Calculated properties

rhombohedral CrCoF₆ [R3̄], in the CoWF₆ lattice | r²SCAN | N(E) within ~0.2 eV of EF: 1.048 states/eV per atom | spin polarisation in the vicinity of the Fermi level: -19.11 % | largest on-site spin moment: 3.033 μ_B
Pb2GeSi2 [R-3m] | optB86b-vdW | N(E) within ~0.2 eV of EF: 0.305 states/eV per atom
tetragonal tantalum monoxide [P4/nmm] | AM05 | N(E) within ~0.2 eV of EF: 0.582 states/eV per atom | average vF: 4.426 10⁵ m/s
GaAl3N2Sb2 [P-4m2] | GGA-PBEsol | N(E) within ~0.2 eV of EF: 0.220 states/eV per atom